DFT results

Q: What does HSE06 give for Pb3CdSeTe3 (010) (space group Amm2) (17.6 Å film)?
A: The calculated Eg is 1.2 eV.

Task: estimate the HISS result for the (010) surface of In2TeMoO8 (space group Cmmm) (10.4 Å film).
Answer: calculated Eg 0.7 eV

Q: What does optB88-vdW give for barium zinc antimonide (BaZn2Sb2) (space group P-3m1)?
A: The calculated Eg is 0.0 eV.

Task: estimate the rev-vdW-DF2 result for a free-standing 2D crystal of Sr2FeO3Br (space group P4/nmm) (1 layer).
Answer: calculated Eg 0.0 eV

Task: estimate the r2SCAN result for Tl2ReCl2Br4 (110) (space group C2/m) (23.0 Å film) (remark: not the ground state).
Answer: calculated Eg 1.4 eV

Q: What does PBEsol+D3(BJ) give for a free-standing 2D crystal of cadmium iodide (CdI2) (space group P-3m1) (3 layers)?
A: The calculated Eg is 2.3 eV.
As measured, bulk CdI2 (phase not stated) has a band gap of 3.48 eV.

Q: What does r2SCAN give for CsYbI3 (space group Pnma) (remark: doubtful)?
A: The calculated Eg is 1.4 eV.

Task: estimate the HSE06 result for a (100) slab of Sc-Pd-Ga compound Sc2Pd2Ga (space group Immm) (6.4 Å film).
Answer: calculated Eg 0.0 eV

Task: estimate the HSEsol+SOC result for the (010) surface of Pb5STe4 (space group C2/m) (4.5 Å film).
Answer: calculated Eg 1.3 eV

Q: What does SCAN+rVV10 give for a (11-20) slab of magnesium vanadium nitride (MgVN2) (space group R-3m) (5.8 Å film)?
A: The calculated Eg is 0.0 eV.

Q: What does HISS give for indium aluminum selenide (InAlSe2) (space group Cc)?
A: The calculated Eg is 1.3 eV.

Task: estimate the r2SCAN result for Mg2InN (space group P63/mmc).
Answer: calculated Eg 0.0 eV

Task: estimate the HSEsol result for zirconium platinum germanide (ZrPtGe) (space group Pnma).
Answer: calculated Eg 0.0 eV

Task: estimate the PBEsol result for the (10-11) surface of La2Al2Se (space group R-3m) (14.9 Å film).
Answer: calculated Eg 0.0 eV

Task: estimate the HSE06 result for Ba3MnSb2O6 (space group P-3m1).
Answer: calculated Eg 0.0 eV

Q: What does HSE06 give for a (100) surface slab of hafnium niobium silicide (HfNb2Si2) (about 10 Å thick (on the ordered crystal's own axes))?
A: The calculated Eg is 0.0 eV.